crystal & symmetry & system & theory & remark & highest optical phonon frequency at Γ [1/cm] \\
\hline
D03 Mg3Nd & - & - & SOGGA & without LO-TO splitting & 232 \\
CdGe3C2 & P3m1, trigonal & pressure: 5 GPa & r²SCAN & without LO-TO splitting & 777 \\
TaNbMoSi6 & P2 & - & PET-MAD-S 1.6 (machine-learned potential) & without LO-TO splitting & 410 \\
AuReO4 & I-4, tetragonal & - & r²SCAN & doubtful: it relaxed to a cell whose proportions differ from the given one's by over 8%; without LO-TO splitting & 935 \\
MgCdSi2P4 & I-4 & +1.2% biaxial strain in the (001) plane & r²SCAN & without LO-TO splitting & 477 \\
lead metastannate & R-3, rhombohedral & pressure: 6 GPa & r²SCAN & without LO-TO splitting & 654 \\
TaTi2SiC4 & P3m1, trigonal & uniaxially strained by -1.6% along [0001] & HSE & without LO-TO splitting & 783 \\
Sr2Au2SSeF2 & P4mm & - & GGA-PBEsol & without LO-TO splitting & 290 \\